Mo1 S4 Te4 W3, Se at the S position (Se_S) (site 2 of 2) in a sheet, substitution level 1/12 by HISS => electron affinity (EA) 3.64 eV
B2NP [Pmn21], (100) surface, 10.0 Å film by hybrid DFT (HSE06) => electron affinity (EA) 3.76 eV
Ca1 O3 Sr2(10-10) [P-3m1, trigonal], 12.3 Å thin film by DFT-PBEsol => electron affinity (EA) 2.00 eV
Sr2Mn2SnO8 [C2/m], (110) surface, 10.4 Å film by r²SCAN+rVV10 => electron affinity (EA) 3.39 eV